DFT results

| Formula | Space group | System | Method | Remark | Electron affinity χ [eV] | lab value |
|---|---|---|---|---|---|---|
| O<sub>6</sub>SnTa<sub>2</sub> | C2/m | (1 1 0) facet, 10.6 Å film | r2SCAN+rVV10 | - | 4.31 | - |
| ordered Sn<sub>0.2</sub>Ge<sub>0.8</sub>Se<sub>0.8</sub>Te<sub>0.2</sub> | R3m | (11-20) facet, 4.0 Å film | GGA-PBEsol | - | 3.97 | - |
| Li<sub>2</sub>MnO<sub>6</sub>Te | C2 | (1 0 0) facet, 9.5 Å film | HSE06 | - | 5.15 | - |
| Ba<sub>2</sub>O<sub>8</sub>Zr<sub>3</sub> | C2/m | (1 1 0) facet, 11.5 Å film | HSEsol | - | 1.02 | - |
| ordered Sn<sub>0.5</sub>Ge<sub>0.5</sub>Te | Pmc2<sub>1</sub> | two-dimensional (2D) nanosheet, 3 layers | r2SCAN+rVV10 | doubtful | 3.45 | - |
| AsHLi<sub>2</sub>Sr | Cmcm | (1 0 0) facet, 8.4 Å film | SCAN | - | 2.09 | - |
| Cd4HgSeTe4 | Cm | (010) surface, 9.1 Å film | r²SCAN | - | 3.93 | - |
| ordered CuTe<sub>0.5</sub>Se<sub>1.5</sub> | Cc | (0 1 0) facet, 17.1 Å film | r²SCAN | - | 4.58 | - |
| ordered GeSe<sub>0.375</sub>S<sub>0.125</sub>Te<sub>0.5</sub> | - | two-dimensional (2D) nanosheet | rMS-RPBEl | doubtful | 3.37 | - |
| AgAuK<sub>2</sub>S<sub>2</sub> | C2/m | (0 1 0) facet, 12.6 Å film | TM | - | 2.53 | - |
| Ba2AuP | R-3m | (11-20) surface, 18.5 Å film | HSEsol+SOC | - | 2.65 | - |
| AlBIn<sub>2</sub>Sb<sub>4</sub> | Cm | (0 1 0) facet, 4.3 Å film | r²SCAN | - | 3.89 | - |
| Sb6S4Te5 | Cm | sheet, 1 layer | LDA | doubtful | 4.59 | - |
| AlAsIn<sub>2</sub>Sb<sub>2</sub> | I-4m2 | (1 0 0) facet, 8.8 Å film | HSE06 | - | 3.72 | - |
| MnO<sub>4</sub>Ti | I-4m2 | (1 0 0) facet, 7.4 Å film | r²SCAN | - | 5.97 | - |
| B-Ta2O5 | C2/c | (001) surface, 13.4 Å film | HSE06 | - | 5.25 | Ta2O5 (phase not stated): electron affinity = 3.3 eV |